Computed values

a pair of neutral Lu atoms in vacuum (lowest electronic state found, classical scattering by the repulsive part of the potential, Lu striking Lu at rest, by laboratory energy) was studied in scalar-relativistic r2SCAN (remark: not checked against measurements), where its nuclear stopping cross section per target atom at a projectile energy of 200 eV equals 503 eV Å², its nuclear stopping cross section per target atom at a projectile energy of 600 eV equals 1010 eV Å², its nuclear stopping cross section per target atom at a projectile energy of 2000 eV equals 2050 eV Å² and its nuclear stopping cross section per target atom at a projectile energy of 6000 eV equals 3660 eV Å².